Calculated properties

compound; case; method; remark; E_B(Hf 4f7/2) (adsorbate-free surface E_vac = 0, calibrated to one experimental line) [eV]
clean monoclinic HfO2(001) surface; "surface Hf atom (bonded to 5 O, and to O and F of the adsorbate; 1.2 Å below the adsorbate-free surface's top heavy atom) beside reacted hexafluoroacetylacetone (enol) (split into C5HF6O2 (on Hf and O) and H (on O)), adsorbate coverage of 0.95 per nm²"; PBEsol ΔSCF on r²SCAN+rVV10 geometries; "its lab check passed, but had no case like this; the surface is metastable, as it has a lower form; its calibration, in a metal, may not carry over; other products may be lower; less sure for a transition metal in a compound"; 21.83